Simulation summary

DFT (r2SCAN) gives Ba$_2$GdTaO$_6$ (C2/m, monoclinic) a V$_{zz}$ at the Ba nucleus of -3.22 ×10²¹ V/m², an asymmetry parameter of the electric field gradient at Ba of 0.60, a modulus of the barium nuclear quadrupole coupling e²Qq/h of 18.4 MHz, a frequency of the uppermost Ba NQR line of 9.71 MHz, a V$_{zz}$ at the Gd nucleus of -1.89 ×10²¹ V/m² and an asymmetry parameter of the electric field gradient at Gd of 0.94.
DFT (r2SCAN) gives Ca$_2$CoPdN (P4/mmm, tetragonal) a V$_{zz}$ at the Ca nucleus of -4.30 ×10²¹ V/m², an asymmetry parameter of the electric field gradient at Ca of 0.30, a modulus of the calcium nuclear quadrupole coupling e²Qq/h of 4.24 MHz, a frequency of the uppermost Ca NQR line of 0.901 MHz, a V$_{zz}$ at the Co nucleus of -0.31 ×10²¹ V/m² and an asymmetry parameter of the electric field gradient at Co of 0.19.
DFT (r2SCAN) gives AgPd$_2$Te$_3$ (P$\bar{3}$m1, trigonal) a V$_{zz}$ at the Ag nucleus of -1.95 ×10²¹ V/m², an asymmetry parameter of the electric field gradient at Ag of 0.00, a V$_{zz}$ at the Te nucleus of 13.5 ×10²¹ V/m² and an asymmetry parameter of the electric field gradient at Te of 0.84.
r²SCAN+U predicts that CaFe$_5$O$_7$ (Cmcm, orthorhombic) has a V$_{zz}$ at the Ca nucleus of 2.93 ×10²¹ V/m², an asymmetry parameter of the electric field gradient at Ca of 0.67, a modulus of the calcium nuclear quadrupole coupling e²Qq/h of 2.89 MHz and a frequency of the uppermost Ca NQR line of 0.590 MHz.
DFT (r2SCAN) gives In$_2$Ga$_6$Sn (P$\bar{3}$m1, trigonal) a V$_{zz}$ at the In nucleus of 0.56 ×10²¹ V/m², an asymmetry parameter of the electric field gradient at In of 0.00, a modulus of the indium nuclear quadrupole coupling e²Qq/h of 10.5 MHz, a frequency of the uppermost In NQR line of 1.76 MHz, a V$_{zz}$ at the Ga nucleus of -1.36 ×10²¹ V/m² and an asymmetry parameter of the electric field gradient at Ga of 0.24.
DFT (r2SCAN) predicts that Nb$_2$WFe (P4/mmm, tetragonal) has a V$_{zz}$ at the Nb nucleus of 2.00 ×10²¹ V/m², an asymmetry parameter of the electric field gradient at Nb of 0.00, a modulus of the niobium nuclear quadrupole coupling e²Qq/h of 15.5 MHz, a frequency of the uppermost Nb NQR line of 2.58 MHz, a V$_{zz}$ at the W nucleus of 8.15 ×10²¹ V/m² and an asymmetry parameter of the electric field gradient at W of 0.00.
r²SCAN+rVV10 predicts that C$_7$H$_{12}$AlBCl$_6$N$_2$ (P2$_1$, monoclinic) has a V$_{zz}$ at the Al nucleus of 0.53 ×10²¹ V/m², an asymmetry parameter of the electric field gradient at Al of 0.96, a modulus of the aluminum nuclear quadrupole coupling e²Qq/h of 1.89 MHz, a frequency of the uppermost Al NQR line of 0.502 MHz, a V$_{zz}$ at the B nucleus of 2.73 ×10²¹ V/m² and an asymmetry parameter of the electric field gradient at B of 0.60.
DFT (r2SCAN) predicts that hexagonal elpasolite Cs$_2$NaAlF$_6$ (R$\bar{3}$m, rhombohedral) has a V$_{zz}$ at the Na nucleus of -0.136 ×10²¹ V/m², an asymmetry parameter of the electric field gradient at Na of 0.00, a modulus of the sodium nuclear quadrupole coupling e²Qq/h of 0.341 MHz and a frequency of the uppermost Na NQR line of 0.170 MHz.
r²SCAN+rVV10 gives RbKCd$_2$Cl$_6$ (Cmcm, orthorhombic) a V$_{zz}$ at the Rb nucleus of 2.25 ×10²¹ V/m², an asymmetry parameter of the electric field gradient at Rb of 0.11, a modulus of the rubidium nuclear quadrupole coupling e²Qq/h of 7.28 MHz, a frequency of the uppermost Rb NQR line of 3.65 MHz, a V$_{zz}$ at the K nucleus of 1.38 ×10²¹ V/m² and an asymmetry parameter of the electric field gradient at K of 0.24.
DFT (r2SCAN) gives VAlB$_4$ (P6/mmm, hexagonal) a V$_{zz}$ at the V nucleus of -0.87 ×10²¹ V/m², an asymmetry parameter of the electric field gradient at V of 0.54, a modulus of the vanadium nuclear quadrupole coupling e²Qq/h of 1.09 MHz, a frequency of the uppermost V NQR line of 0.227 MHz, a V$_{zz}$ at the Al nucleus of 0.85 ×10²¹ V/m² and an asymmetry parameter of the electric field gradient at Al of 0.03.
DFT (r2SCAN) predicts that LaVSi$_3$ (P6$_3$/mmc, hexagonal) has a V$_{zz}$ at the La nucleus of 0.65 ×10²¹ V/m², an asymmetry parameter of the electric field gradient at La of 0.00, a modulus of the lanthanum nuclear quadrupole coupling e²Qq/h of 3.22 MHz, a frequency of the uppermost La NQR line of 0.689 MHz, a V$_{zz}$ at the V nucleus of -0.92 ×10²¹ V/m² and an asymmetry parameter of the electric field gradient at V of 0.00.
DFT (r2SCAN) predicts that Sc$_6$CSe$_3$S$_2$ (C2/m, monoclinic) has a V$_{zz}$ at the C nucleus of 0.07 ×10²¹ V/m², an asymmetry parameter of the electric field gradient at C of 0.13, a V$_{zz}$ at the S nucleus of -1.38 ×10²¹ V/m², an asymmetry parameter of the electric field gradient at S of 0.03, a modulus of the sulfur nuclear quadrupole coupling e²Qq/h of 2.32 MHz and a frequency of the uppermost S NQR line of 1.16 MHz.
DFT (r2SCAN) gives ThOs$_4$As$_{12}$ (Im$\bar{3}$, cubic) a V$_{zz}$ at the Th nucleus of 0.00 ×10²¹ V/m², a V$_{zz}$ at the As nucleus of -15.2 ×10²¹ V/m², an asymmetry parameter of the electric field gradient at As of 0.37, a modulus of the arsenic nuclear quadrupole coupling e²Qq/h of 114 MHz and a frequency of the uppermost As NQR line of 58.3 MHz.
r²SCAN+rVV10 gives Ac$_4$N$_2$Se$_2$S (C2/m, monoclinic) a V$_{zz}$ at the S nucleus of -1.33 ×10²¹ V/m², an asymmetry parameter of the electric field gradient at S of 0.55, a modulus of the sulfur nuclear quadrupole coupling e²Qq/h of 2.23 MHz and a frequency of the uppermost S NQR line of 1.17 MHz.
DFT (r2SCAN) gives K$_2$NaIrF$_6$ (I4/m, tetragonal) a V$_{zz}$ at the K nucleus of -0.93 ×10²¹ V/m², an asymmetry parameter of the electric field gradient at K of 0.00, a modulus of the potassium nuclear quadrupole coupling e²Qq/h of 1.35 MHz, a frequency of the uppermost K NQR line of 0.676 MHz, a V$_{zz}$ at the Na nucleus of 0.153 ×10²¹ V/m² and an asymmetry parameter of the electric field gradient at Na of 0.00.
DFT (r2SCAN) predicts that Nb$_4$GaAlC$_2$ (P$\bar{6}$m2, hexagonal) has a V$_{zz}$ at the Ga nucleus of -13.5 ×10²¹ V/m², an asymmetry parameter of the electric field gradient at Ga of 0.00, a modulus of the gallium nuclear quadrupole coupling e²Qq/h of 55.9 MHz, a frequency of the uppermost Ga NQR line of 28.0 MHz, a V$_{zz}$ at the Al nucleus of -4.16 ×10²¹ V/m² and an asymmetry parameter of the electric field gradient at Al of 0.00.
r²SCAN+rVV10 gives Ag$_3$Cr(NH$_3$)$_6$(CN)$_6$·2H$_2$O (P$\bar{1}$, triclinic) a V$_{zz}$ at the Cr nucleus of -0.95 ×10²¹ V/m², an asymmetry parameter of the electric field gradient at Cr of 0.40, a modulus of the chromium nuclear quadrupole coupling e²Qq/h of 3.46 MHz, a frequency of the uppermost Cr NQR line of 1.78 MHz, a V$_{zz}$ at the O nucleus of -14.2 ×10²¹ V/m² and an asymmetry parameter of the electric field gradient at O of 0.82.
DFT (r2SCAN) gives YPd$_2$Sn$_2$ (I4/mmm, tetragonal) a V$_{zz}$ at the Sn nucleus of 8.56 ×10²¹ V/m² and an asymmetry parameter of the electric field gradient at Sn of 0.00.
DFT (r2SCAN) gives Li$_4$ScOsO$_6$ (C2, monoclinic) a V$_{zz}$ at the Sc nucleus of 1.01 ×10²¹ V/m², an asymmetry parameter of the electric field gradient at Sc of 0.31, a modulus of the scandium nuclear quadrupole coupling e²Qq/h of 5.39 MHz and a frequency of the uppermost Sc NQR line of 1.14 MHz.
DFT (r2SCAN) predicts that Y$_2$ScSnC (P4/mmm, tetragonal) has a V$_{zz}$ at the Sn nucleus of -6.22 ×10²¹ V/m², an asymmetry parameter of the electric field gradient at Sn of 0.00, a V$_{zz}$ at the C nucleus of -0.14 ×10²¹ V/m² and an asymmetry parameter of the electric field gradient at C of 0.00.
r²SCAN+rVV10 predicts that CsTlGeBr$_4$ (I4mm, tetragonal) has a V$_{zz}$ at the Cs nucleus of -0.71 ×10²¹ V/m², an asymmetry parameter of the electric field gradient at Cs of 0.00, a modulus of the cesium nuclear quadrupole coupling e²Qq/h of 0.059 MHz, a frequency of the uppermost Cs NQR line of 0.013 MHz, a V$_{zz}$ at the Tl nucleus of -14.5 ×10²¹ V/m² and an asymmetry parameter of the electric field gradient at Tl of 0.00.
DFT (r2SCAN) predicts that Ti$_3$Pd$_3$GeSi$_2$ (P$\bar{6}$2m, hexagonal) has a V$_{zz}$ at the Ti nucleus of -0.20 ×10²¹ V/m², an asymmetry parameter of the electric field gradient at Ti of 0.82, a modulus of the titanium nuclear quadrupole coupling e²Qq/h of 1.19 MHz, a frequency of the uppermost Ti NQR line of 0.236 MHz, a V$_{zz}$ at the Pd nucleus of -3.21 ×10²¹ V/m² and an asymmetry parameter of the electric field gradient at Pd of 0.60.
DFT (r2SCAN) gives Y$_2$Al$_2$Ge$_2$C (I4/mmm, tetragonal) a V$_{zz}$ at the Y nucleus of -5.38 ×10²¹ V/m², an asymmetry parameter of the electric field gradient at Y of 0.00, a V$_{zz}$ at the Al nucleus of -3.92 ×10²¹ V/m², an asymmetry parameter of the electric field gradient at Al of 0.69, a modulus of the aluminum nuclear quadrupole coupling e²Qq/h of 13.9 MHz and a frequency of the uppermost Al NQR line of 3.87 MHz.
DFT (r2SCAN) predicts that Ba$_3$Al (Pnma, orthorhombic) has a V$_{zz}$ at the Al nucleus of 0.99 ×10²¹ V/m², an asymmetry parameter of the electric field gradient at Al of 0.74, a modulus of the aluminum nuclear quadrupole coupling e²Qq/h of 3.52 MHz and a frequency of the uppermost Al NQR line of 0.973 MHz.
r²SCAN+rVV10 gives Ba$_2$PAt (R$\bar{3}$m, rhombohedral) a V$_{zz}$ at the Ba nucleus of 3.34 ×10²¹ V/m², an asymmetry parameter of the electric field gradient at Ba of 0.00, a modulus of the barium nuclear quadrupole coupling e²Qq/h of 19.0 MHz, a frequency of the uppermost Ba NQR line of 9.52 MHz, a V$_{zz}$ at the P nucleus of 1.16 ×10²¹ V/m² and an asymmetry parameter of the electric field gradient at P of 0.00.
DFT (r2SCAN) predicts that Pd$_2$RhTe$_4$ (C2/m, monoclinic) has a V$_{zz}$ at the Pd nucleus of 1.44 ×10²¹ V/m², an asymmetry parameter of the electric field gradient at Pd of 0.14, a modulus of the palladium nuclear quadrupole coupling e²Qq/h of 23.0 MHz, a frequency of the uppermost Pd NQR line of 6.87 MHz, a V$_{zz}$ at the Rh nucleus of -1.85 ×10²¹ V/m² and an asymmetry parameter of the electric field gradient at Rh of 0.80.
DFT (r2SCAN) predicts that CrFe2Rh3 (Cmmm) has a V$_{zz}$ at the Cr nucleus of -1.75 ×10²¹ V/m², an asymmetry parameter of the electric field gradient at Cr of 0.55, a modulus of the chromium nuclear quadrupole coupling e²Qq/h of 6.35 MHz and a frequency of the uppermost Cr NQR line of 3.33 MHz.
DFT (r2SCAN) predicts that Hf$_6$Ni$_2$S (C2/m, monoclinic) has a V$_{zz}$ at the Ni nucleus of 6.37 ×10²¹ V/m², an asymmetry parameter of the electric field gradient at Ni of 0.26, a modulus of the nickel nuclear quadrupole coupling e²Qq/h of 25.0 MHz, a frequency of the uppermost Ni NQR line of 12.6 MHz, a V$_{zz}$ at the S nucleus of -0.95 ×10²¹ V/m² and an asymmetry parameter of the electric field gradient at S of 0.99.
r²SCAN+U predicts that Cu$_3$Ti$_2$Nb$_2$O$_{12}$ (C2/m, monoclinic) has a V$_{zz}$ at the Ti nucleus of -1.25 ×10²¹ V/m², an asymmetry parameter of the electric field gradient at Ti of 0.89, a modulus of the titanium nuclear quadrupole coupling e²Qq/h of 7.47 MHz, a frequency of the uppermost Ti NQR line of 1.46 MHz, a V$_{zz}$ at the Nb nucleus of -2.80 ×10²¹ V/m² and an asymmetry parameter of the electric field gradient at Nb of 0.90.
DFT (r2SCAN) gives W$_3$Ga (Pm$\bar{3}$n, cubic) a V$_{zz}$ at the W nucleus of -0.77 ×10²¹ V/m², an asymmetry parameter of the electric field gradient at W of 0.00 and a V$_{zz}$ at the Ga nucleus of 0.00 ×10²¹ V/m².
DFT (r2SCAN) predicts that ordered PtIn$_{0.5}$Al$_{0.5}$ (Pmmm, orthorhombic) has a V$_{zz}$ at the In nucleus of 4.87 ×10²¹ V/m², an asymmetry parameter of the electric field gradient at In of 0.48, a modulus of the indium nuclear quadrupole coupling e²Qq/h of 90.8 MHz, a frequency of the uppermost In NQR line of 14.9 MHz, a V$_{zz}$ at the Al nucleus of -0.71 ×10²¹ V/m² and an asymmetry parameter of the electric field gradient at Al of 0.39.
r²SCAN+rVV10 predicts that Ge2OF4 (Cc) has a V$_{zz}$ at the O nucleus of 13.4 ×10²¹ V/m², an asymmetry parameter of the electric field gradient at O of 0.32, a modulus of the oxygen nuclear quadrupole coupling e²Qq/h of 8.30 MHz and a frequency of the uppermost O NQR line of 2.44 MHz.